Formula & Symmetry & Case & Method & Remark & Electron affinity [eV] & experiment \\
\hline
β-trisilicon tetranitride & - & (0001)-oriented surface, 5.9 Å thick & HSE06 hybrid DFT & - & 3.50 & Si3N4 (amorphous): electron affinity = 2.1 eV \\
ordered Hf$_{0.5}$Zr$_{0.5}$Se$_2$ & - & nanosheet & BLYP & - & 4.83 & - \\
ScSbSeTe$_2$ & R3m, no. 160 & nanosheet, 2 monolayers & DFT-LDA & doubtful & 3.54 & - \\
GeYSbTe$_4$ & - & nanosheet & r2SCAN meta-GGA & doubtful & 3.54 & - \\